Simulation summary

Formula  Symmetry  Case  Theory  mid-gap defect formation energy in the most favourable chemical-potential limit [eV]
ThRuP8  P-31c  La on Th's site  the study of a defect (r2SCAN, against HSE06's band edges)  0.75
Te₃Se₃  R3  Sb incorporated on the Te sublattice (SbTe)  the study of a defect (r2SCAN+rVV10, against HSE06's band edges)  0.40
Bi₂SeS₂  R-3m  Pb incorporated on the Bi sublattice (PbBi)  the study of a defect (r2SCAN+rVV10, against HSE06's band edges)  0.29
K₂CsP  Fm-3m  K monovacancy (VK)  the study of a defect (r2SCAN+rVV10, against HSE06's band edges)  -0.51